Substitutional Hf on the Zr site (4-fold site) in GaZr4C2 [Cmcm] (1 in 24) was studied in r2SCAN, where its DOS within ~0.4 eV of EF equals 0.467 states/eV per atom.

A neutral P-on-N antisite (site 5 of 7) in Ga6Al2N7P [P3m1] (48-atom cell) was studied in r2SCAN+D3(BJ), where its DOS within ~0.4 eV of EF equals 0.055 states/eV per atom.

Within vdW-DF3-opt2, substitutional S on the N site (site 5 of 6) in TaZr2Hf3N6 [P3m1] (1 in 24) is found to have a DOS within ~0.4 eV of EF of 0.289 states/eV per atom.

Substitutional Zr on the Cr site in C15 Cr2Ti (1 in 16) was studied in SG4, where its DOS within ~0.4 eV of EF equals 0.811 states/eV per atom.

Within r2SCAN, a neutral C vacancy (site 5 of 5) in NbSi4C5 [P3m1] (70-atom cell) is found to have a DOS within ~0.4 eV of EF of 0.242 states/eV per atom.

Substitutional Re on the Sr site in distrontium copper trioxide [Immm] (1 in 10) was studied in HSE06, where its DOS within ~0.4 eV of EF equals 0.003 states/eV per atom.

Within HSE06, a neutral vacancy on the Cu sublattice (next to 6 Au, 4 Cu and 2 Pt) in Cu6Au5Pt [Immm] (36-atom cell) is found to have a DOS within ~0.4 eV of EF of 0.197 states/eV per atom.

Substitutional Co on the Ni site in NiLaSrO4 [I4mm] (1 in 5) was studied in HSE06 (remark: doubtful: the average over energy may be far from the value at the Fermi level itself, and can even change the other way), where its DOS within ~0.4 eV of EF equals 0.035 states/eV per atom and its spin polarization ratio near the Fermi energy equals 99.86 %.